Simulation summary

We ran harmonic transition-state theory on RPBE//rev-vdW-DF2 on MoO$_{2}$Cl$_{2}$* dissociation to MoO$_{2}$Cl* + Cl* on Cl/Mo(110) with an initial coverage of 5.3 Cl atoms/nm² (lateral cell area: 1.12 nm²) (remark: the layer rearranges into a higher form than its reference, and a lower one may exist; an adsorbed state may be short-lived; it may split as it lands; may be too fast, as any rise to the separated fragments isn't counted) and found that its log10 of the rate constant of the forward reaction in s⁻¹ at 200 °C is 10.8, its log10 of the rate constant of the forward reaction in s⁻¹ at 300 °C is 11.2 and its log10 of the rate constant of the forward reaction in s⁻¹ at 400 °C is 11.4.

We ran harmonic transition-state theory on r²SCAN+rVV10//rev-vdW-DF2 on the reaction RuH(PF2)2(PF3)2* → Ru(PF2)2(PF3)2* + H* on Ru(0001) (remark: the same calculation in rev-vdW-DF2 missed its lab check on barriers; a bond is so stretched that an adsorbate may be little more than its pieces) and found that its log10 of the rate constant of the forward reaction in s⁻¹ at 200 °C is 12.9, its log10 of the rate constant of the forward reaction in s⁻¹ at 300 °C is 12.9 and its log10 of the rate constant of the forward reaction in s⁻¹ at 400 °C is 12.9.